Task: estimate the CCSD(T)//ωB97X-D3(BJ) result for the gas-phase dissociative ionization e⁻ + acnac → CH3CCHC(O)CH3 + NMe⁺ (rearranged) + 2 e⁻ (parent molecule: the neutral radical of the 4-methylamino-3-penten-2-onato ligand) (remark: not checked against measurements).
Answer: thermodynamic threshold (T = 0 K) 11.64 eV

Task: estimate the ωB97M-V//PBE0-D3(BJ) result for the gas-phase reaction NbO(OtBu)3 → NbO(OtBu)2 + OtBu (remark: not checked against measurements).
Answer: BDE at 298 K 461.0 kJ/mol, Gibbs free energy of reaction at 298 K and 1 bar 397 kJ/mol, Gibbs free energy of reaction at 500 K and 1 bar 351 kJ/mol and Gibbs free energy of reaction at 700 K and 1 bar 306 kJ/mol

Task: estimate the detailed balance with unit sticking on optB88-vdW//rev-vdW-DF2 result for the CH3C(CH2)CH3 adsorbate on an ε-TaN(10-11) slab with N termination (remark: the same calculation in rev-vdW-DF2 missed its lab check on binding energies).
Answer: log10 of the desorption rate constant in s⁻¹ at 200 °C -1.7, log10 of the desorption rate constant in s⁻¹ at 300 °C 1.7 and log10 of the desorption rate constant in s⁻¹ at 400 °C 4.1

Q: What does PBE0-D3(BJ) give for the gas-phase reaction Al(N(CH3)2)2(Me-amd) → Al(CH3NC(CH2)NCH3)(N(CH3)2) + HN(CH3)2 (Me-amd: N,N'-dimethylacetamidinate) (remark: not checked against measurements)?
A: The reaction enthalpy at 298 K is 224.0 kJ/mol and the Δ_rS(298 K, 1 bar) is 149 J/(mol K).